- Bi2Sb2Sc2Te9, V_Te^{×} center (site 3 of 9) in a sheet, 30-site supercell, all Δμ = 0 relative to the elemental phases: r2SCAN+rVV10+SOC (remark: doubtful: it includes the strain energy of another functional's geometry) defect formation enthalpy ΔH_f 2.00 eV
- orthorhombic Ag3Sr5 in Fmmm: AM05 density of electronic states g(E) within roughly 0.4 eV on either side of the Fermi level 0.674 states/eV per atom
- Ca3Al2O6 in I4/mmm, (101) surface, 3.6 Å film: DFT (LDA) (remark: doubtful: it includes the strain energy of another functional's geometry) surface energy per unit area 1.20 J/m^2
- monoclinic BaNbO8P2 in C2/m, Cl_O center (site 2 of 3), 1/24 substitution: DFT-r2SCAN energy of substitution 3.88 eV
- monoclinic F6SbTl in C2/m, (100) facet, film thickness 3.8 Å: TASK valence band maximum below the vacuum level 9.38 eV
- monoclinic AsGa4P2Sb in Pm, Sb_As^{×} center, 32-site supercell, all Δμ = 0 relative to the elemental phases: BEEF-vdW defect formation enthalpy ΔH_f 0.60 eV
- Heusler CuNi2Sb, (110) facet, film thickness 4.2 Å: DFT-r2SCAN density of electronic states g(E) within roughly 0.2 eV on either side of the Fermi level 0.831 states/eV per atom
- K2CuP in Cmcm, Ag substituting for Cu, 1 in 8: PET-OMat-S (machine-learned potential) energy of substitution -0.02 eV
- MgCd2Zn3Te6 in Cm, neutral Cd vacancy (site 1 of 2), 36-atom cell: r2SCAN0 (remark: doubtful) net spin magnetization integrated over the cell 2 μ_B
- tetragonal MoNb4W5 in P4/mmm, (101) facet, film thickness 12.5 Å: AM05 work function φ 3.06 eV
- Cu2LaMg, (10-10) slab, around 8 angstroms thick, outermost copper swapped out for cobalt: DFT-r2SCAN density of electronic states g(E) within roughly 0.2 eV on either side of the Fermi level 0.602 states/eV per atom, spin polarization near the Fermi level -12.84 %, maximum local spin moment 1.657 μ_B
- tetragonal AsInO4 in I41/amd, (110) facet, film thickness 9.7 Å: MACE-MPA-0+D3(BJ) (machine-learned potential) surface energy per unit area 0.75 J/m^2
- trigonal AuNiPdSn2 in P3m1: PET-OMat-S (machine-learned potential) minimum optical phonon frequency ω_min at the Γ point (imaginary modes negative) 55.46 cm-1
- W6Ag in R-3: DFT-r2SCAN V/N 16.0 Å^3/atom
- rhombohedral GaGeSb in R-3m: SevenNet-l3i5 (machine-learned potential) (remark: without LO-TO splitting) highest Γ-point phonon frequency 217 cm-1
- rhombohedral At3Sb in R-3: PET-MAD-S 1.6+D3(BJ) (machine-learned potential) minimum optical phonon frequency ω_min at the Γ point (imaginary modes negative) 31.29 cm-1
- tetragonal AgCCa2Ni in P4/mmm, V_Ag^{×} center, simulation box of 30 atoms: DFT-HSE06 density of electronic states g(E) within roughly 0.4 eV on either side of the Fermi level 0.307 states/eV per atom
- tetragonal AlBiPt2Zr2 in I-42d, (110) facet, film thickness 11.2 Å: r2SCAN+SOC (remark: doubtful: it includes the strain energy of another functional's geometry) surface energy per unit area 1.73 J/m^2
- Ti2Ni9Sb in P4/mmm, Si substituting for Sb, 1 in 4: DFT-HSE06 energy of substitution -0.93 eV
- In2Te in Cmcm, (100) surface, 4.3 Å film: SCAN+rVV10 work function φ 4.53 eV
- tetragonal Pt2Ta in I4/mmm: DFT-PBEsol formation energy per atom -0.75 eV atom⁻¹
- IrBiO4, (001) film, about 7 Å thick (on the ordered crystal's own axes), with Sb for the outermost Bi: DFT-PBEsol work function φ 5.71 eV
- Au2AgTe4 in C2/c, neutral N interstitial, 28-atom cell, from the pure elements: r2SCAN+D4 (remark: doubtful: it includes the strain energy of another functional's geometry) defect formation enthalpy ΔH_f 2.13 eV
- orthorhombic Ag4AlAu in Cmmm, Au_Al^{×} center, 36-site supercell, all Δμ = 0 relative to the elemental phases: DFT-HSE06 (remark: doubtful: it includes the strain energy of another functional's geometry) defect formation enthalpy ΔH_f 0.32 eV
- Heusler AlPd2Sc, (110) facet, film thickness 11.1 Å: DFT-r2SCAN surface energy per unit area 1.37 J/m^2
- InAl5As6 in C2, (100) surface, 6.1 Å film: HSEsol calculated direct gap E_g,dir 1.079 eV
- tetragonal BCIn2Ni2Rh4 in I4/mmm: PET-OMat-S (machine-learned potential) compression modulus 188 GPa
- monoclinic Br2ClRb in Cm, (010) facet, film thickness 5.1 Å: DFT (LDA) calculated band gap E_g 2.32 eV
- tetragonal GeSi3VW in P4mm: DFT-HSE06 (remark: doubtful: it includes the strain energy of another functional's geometry) formation energy per atom -0.31 eV atom⁻¹
- monoclinic AgCuO2 in P21/c: DFT-r2SCAN (remark: doubtful: so small a gap may close between the k-points) calculated band gap E_g 0.05 eV
- tetragonal Si2VZr2 in P4/mbm, (100) facet, film thickness 6.6 Å: PBEsol+DMFT largest long-lived d-shell local moment in the paramagnetic state 2.313 μ_B, maximum instantaneous local moment of a d shell 2.811 μ_B
- tetragonal Al4Ba2CuGa3 in P-4m2, V_Ba^{×} center, 30-site supercell, all Δμ = 0 relative to the elemental phases: DFT-r2SCAN defect formation enthalpy ΔH_f 3.38 eV